## Ca5Ga2Al [Fmmm], neutral Ca vacancy (8-fold site), 32-atom cell
r2SCAN-L results
density of states within about 0.4 eV of the Fermi level: 0.831 states/eV per atom

## (101) Y5Sn3 surface [I4/mcm], film thickness 5.4 Å
LDA results
work function: 3.59 eV

## In3GaP2Sb2 [Amm2]
r2SCAN results
density: 5.197 g/cm³
mean distance to the nearest neighbour: 2.574 Å
lattice constant a: 4.307 Å
lattice constant b: 8.684 Å
lattice constant c: 12.29 Å
mean distance from P to its 4 nearest neighbours: 2.569 Å

## Ac2PH2Br [P-3m1], neutral P vacancy, 24-atom cell, from the pure elements
PBEsol results
formation energy: 3.94 eV